Simulation summary

* BeHg2 (Amm2), on the lattice of BeZn2: GGA-PBE mean distance to the nearest neighbour 2.449 Å, mean distance from the Hg site to its 12 nearest neighbours 2.648 Å
* MoWTe4, sheet, under an in-plane biaxial strain of +4.8%: GGA-PBEsol mean distance to the nearest neighbour 2.749 Å, height between the outermost atoms 4.024 Å, shortest distance from W to its first shell of neighbours 2.701 Å, longest distance from W to its first shell of neighbours 2.963 Å
* TiZrPb2O6 (Imm2, #44), shear strain of +4.5% between the [010] and [001] directions: GGA-PBE mean distance to the nearest neighbour 2.053 Å, shortest distance from Zr to its first shell of neighbours 2.009 Å, longest distance from Zr to its first shell of neighbours 2.271 Å
* CdK4As2 (R-3m, #166), in the K4ZnAs2 lattice: GGA-PBEsol mean distance to the nearest neighbour 2.926 Å, mean distance from the Cd site to its 2 nearest neighbours 2.455 Å